Computed values

| Formula | Symmetry | System | Theory | Remark | Result |
|---|---|---|---|---|---|
| AlOF in amorphous form | - | ligand transfer F* + BCl3 → Cl* + BFCl2, which hands Cl to a top Al atom (originally bonded to 4 F and 2 O), 1.39 nm² cell | transition-state theory on r2SCAN+rVV10 | this method missed its lab check on barriers; a lower path may exist; much of the barrier may be the way back from a partly reacted state; one site of one small amorphous model; the barrier may be largely the molecule's release from another site; the starting site has a lower form | log10 of the rate of crossing the barrier in s⁻¹ (from the gas at 1 Torr, per free site, 150 °C) 2.2; log10 of the rate of crossing the barrier in s⁻¹ (from the gas at 1 Torr, per free site, 250 °C) 2.1; log10 of the rate of crossing the barrier in s⁻¹ (from the gas at 1 Torr, per free site, 350 °C) 2.0; log10 of the rate constant of crossing the barrier in s⁻¹ (from the adsorbed state, 150 °C) 7.7; log10 of the rate constant of crossing the barrier in s⁻¹ (from the adsorbed state, 250 °C) 8.8; log10 of the rate constant of crossing the barrier in s⁻¹ (from the adsorbed state, 350 °C) 9.6 |
| β-Si3N4(0001) surface terminated with 6.0 NH2 and 6.0 NH per nm² | - | band of the N-H stretch of weakly hydrogen-bonded NH bonded to two Si (mixed with the N-H stretch of hydrogen-bonded NH bonded to two Si; one mode per cell) at the reacting site after the step Mo(CO)6 → Mo(CO)5* + CO, 1.5 nm² cell | rev-vdW-DF2 | such values missed their lab check in r2SCAN+rVV10; the product may have lower forms | harmonic wavenumber 3362 cm-1 |
| cuprite (red copper oxide) | - | Ga atom occupying a Cu lattice site | DD-RSH-CAM | this charge state isn't settled | distance from the Ga atom to its nearest neighbour, O (charge +1) 1.88 Å; displacement of the Ga atom from the lattice site (charge +1) 0.66 Å; distance from the Ga atom to its nearest neighbour, O (charge 0) 1.97 Å; displacement of the Ga atom from the lattice site (charge 0) 0.60 Å |
| sigma-5 (310)[001] symmetric tilt grain boundary in fcc Rh with W impurity | - | substituting for Rh 0.6 Å from the boundary plane, one solute atom per 0.91 nm² | DFT (r2SCAN) | this method missed its lab check | segregation energy from a substitutional site in bulk Rh (negative if bound) 0.24 eV |
| adsorbed CCO on Mo(321) | - | - | rev-vdW-DF2 | - | shortest bond from adsorbate C to surface Mo 2.11 Å; shortest bond from adsorbate O to surface Mo 2.08 Å; C-C bond length within the adsorbate 1.40 Å; C-O bond length within the adsorbate 1.37 Å |
| N_S in free-standing monolayer 1T-ZrS2 | - | - | r2SCAN+rVV10 | depends on the cell's size; a lower bound, as the guest's own compounds aren't counted; not checked against measurements | formation energy when neutral (Zr-rich, with N from N2 gas) -0.82 eV; formation energy when neutral (S-rich, with N from N2 gas) 1.77 eV |
| tetragonal (P42/nmc) Hf0.5Zr0.5O2 with La on 3.12% of the cation sites, Ga on 3.12% of the cation sites and compensating vacancies on 1.56% of the O sites | - | stress-free, one quasi-random Hf15Zr15LaGaO63 cell | r2SCAN+rVV10 | - | mean Bader charge of La 2.15 e; mean Bader charge of Hf 2.73 e; mean Bader charge of Zr 2.69 e; mean Bader charge of Ga 2.00 e; mean Bader charge of O -1.36 e |
| cleavage of chlorine from surface-bound SiBr2Cl2, with SiBr2Cl and Cl both staying adsorbed, on tetragonal MoSi2(112) terminated by silicon | - | - | rev-vdW-DF2 | not checked against measurements | reaction energy (each species adsorbed separately) -1.50 eV |
| La2Ni2I (lanthanum nickel iodide) | P-6m2, #187 | r2SCAN structure | hybrid DFT (HSE06) | without dispersion, so weakly bound layers or chains may lie too far apart | ballistic conductance per area (across the (0001) plane) 0.108 ×10¹⁵ S/m²; ballistic conductance per area (across the (10-10) plane) 0.366 ×10¹⁵ S/m²; ballistic conductance per area (across the (11-20) plane) 0.358 ×10¹⁵ S/m²; ballistic conductance per area (across the (10-11) plane) 0.348 ×10¹⁵ S/m² |
| bare amorphous InGaZnO4 | - | N atom (bonded to H and 2 Si, and to Ga of the surface; donating an H bond to O) of intact adsorbed SiMe3(NHSiMe3), coverage 0.86 per nm² | HSE06 ΔSCF on r2SCAN+rVV10 geometries | its lab check passed, but had no case like this; one small patch, and a learned potential made the glass; a bond of the surface opens | core-level N 1s binding energy (from the vacuum level of the adsorbate-free surface, calibrated to one measured line) 404.70 eV |
| amorphous form of Ga2O3 | - | H atom (neighbours Ga at 1.77 Å (which has 4 O); nearest O at 1.86 and 2.54 Å) at interstitial H (charge 0; as H on metal; nearest metals Ga at 1.8 Å, Ga at 2.3 Å, Ga at 2.7 Å, Ga at 3.0 Å and Ga at 3.0 Å) | HSE06 on r2SCAN geometries | a learned potential made the glass; this form is never the stable one in HSE06 | isotropic ¹H hyperfine coupling 887 MHz; principal ¹H hyperfine value (smallest in size) 879 MHz; principal ¹H hyperfine value (middle in size) 887 MHz; principal ¹H hyperfine value (largest in size) 895 MHz |
| gas-phase dissociative electron attachment e⁻ + Cu(acac)(CNMe) → Cu(acac)⁻ + CNMe | - | CNMe: methyl isocyanide, acac: acetylacetonato | PBE0-D3(BJ)//ωB97X-D3(BJ) | not checked against measurements | thermochemical threshold energy at 0 K 1.45 eV |
| gaseous GeCl2(OiPr) | - | name: dichloro(isopropoxo)germanium | ωB97M-V//ωB97X-D3(BJ) | the ion is at best metastable | change in the cation's energy on relaxing from the neutral's geometry -1.17 eV |
| Al7BN8 | Cm, #8 | Ti atom occupying an Al lattice site, an ordered alloy, on the 4b site with 4 N neighbours at a mean 1.90 Å | r2SCAN with HSE06 band edges | this method missed its lab check | highest stable charge 1 e |
| IrCl3⁺ formation from gas-phase IrCl3Br (e⁻ + IrCl3Br → IrCl3⁺ + Br + 2e⁻) | - | - | B2GP-PLYP-D3(BJ)//ωB97X-D3(BJ) | not checked against measurements; includes a large, rough spin-orbit shift; a ground state's spin is unsure | thermochemical threshold energy at 0 K 11.09 eV |
| aq. Br2 oxidation of In(OH)2(H2O)-AsH2 (In-As bond, InAs cluster model) | - | 3 further explicit waters, etchant at 1 mol/L, multistep oxidation | PBE0-D3(BJ)/SMD//B3LYP-D4 | this method missed its lab check; the change with temperature is unreliable; another path, with a much lower barrier, may be taken instead; rough, as its top isn't a saddle; the metal has fewer neighbors than in many solids, so may react far more easily than its film; the metal may hold too few waters; ωB97M-V's barriers on metals are below measured ones | log10 of the Eyring rate per bond in s⁻¹ (80 °C, 1 mol/L of etchant) 9.9 |
| unsupported 6-cation-layer ZrO2 (110) slab cleaved from the tetragonal P42/nmc phase | - | indexed on a 3.6 × 3.6 × 5.2 Å cell, with 2 HF taken up on each face per 26 Å² cell | r2SCAN+rVV10 | not checked against measurements; sensitive to the arrangement of H; the k-mesh can miss a band edge | electron affinity (from the bulk band edge, mean of both faces) 3.00 eV |
| α-cristobalite SiO2(101) surface with 4.9 single silanols/nm² | - | etch step (*O)3Si(CH3) + HF(g) + H2O(g) → (*O)2SiF(CH3) + *OH + H2O(g) (HF breaking the Si-O back bond, with H2O as the proton's relay), 1.63 nm² cell | HSE06-D3(BJ)//r2SCAN+rVV10 with a CCSD(T) cluster correction | not checked against measurements | co-adsorption energy of both molecules before reaction (negative if bound) -1.20 eV; reaction energy (from the separated reactants to the separated products) 0.70 eV; reaction energy (from the separated reactants to the adsorbed products, before desorption) 0.33 eV |
| AlN(10-10), with one NH2 on each top Al and one H on each top N | - | band of the antisymmetric deformation of CH3 bonded to Si (6 modes per cell) at the reacting site after the step N-H* + SiMe3(NMe2) → N-SiMe3* + HNMe2, 0.9 nm² cell | rev-vdW-DF2 | not checked against measurements; the product may have lower forms | infrared intensity (per cell, field normal to the surface) 9.9 km/mol |
| 4H-carborundum | P63mc, #186 | N interstitial complexed with a H interstitial, 4H polytype, charge 0, Cs symmetry, atom: the defect's N, with 1 C and 2 Si as neighbours | DFT (r2SCAN) | - | on-site force constant (stiffest axis, with all other atoms held) 59.1 eV/Å²; on-site force constant (middle axis, with all other atoms held) 42.2 eV/Å²; on-site force constant (softest axis, with all other atoms held) 5.60 eV/Å² |
| amorphous form of In2O3 | - | H atom (neighbours In at 1.88 Å (which has 4 O), In at 2.35 Å (4 O), In at 2.42 Å (5 O); nearest O at 2.86 and 2.89 Å) at an O vacancy holding one H (charge +1; as H on metal; the missing O was bonded to 3 In; nearest metals In at 2.2 Å, In at 2.2 Å, In at 2.3 Å, In at 3.8 Å and In at 3.8 Å) | DFT (r2SCAN) | such values missed their lab check, which had only other elements; a learned potential made the glass | quadrupole coupling C_Q of ²H 0.040 MHz; field-gradient asymmetry η 0.36 |
| zircon-type ZrSiO4 | - | O vacancy complexed with the O vacancy, charge 0 | DFT (r2SCAN) | such values missed their lab check; the frozen core may make Si's shifts 10 to 20% too large | initial-state Si 2p binding-energy shift from the perfect crystal (one atom 0.9 Å from the defect's centre) -0.76 eV; initial-state Si 2p binding-energy shift from the perfect crystal (mean over 2 atoms 4.7 Å from the defect's centre) 0.12 eV |
| a-GaZnO (Ga:Zn = 5:1) | - | O atom (bonded to 2 Ga and 1 Zn at 1.85 to 2.04 Å), defect-free, quenched sample 2 | DFT (r2SCAN) | such values missed their lab check; a learned potential made the glass; the sign means little, as η is near 1 | quadrupole coupling C_Q of ¹⁷O 4.19 MHz; field-gradient asymmetry η 0.94 |
| bare MgO(100) | - | surface Mg atom (bonded to H and 5 O; level with the adsorbate-free surface's top heavy atom; one of 2 alike) beside intact adsorbed SiH3(NiPr2), coverage 0.71 per nm² | HSE06 ΔSCF on r2SCAN+rVV10 geometries | its lab check passed, but had no case like this; its calibration, in a metal, may not carry over | core-level Mg 2p3/2 binding energy (from the vacuum level of the adsorbate-free surface, calibrated to one measured line) 53.63 eV |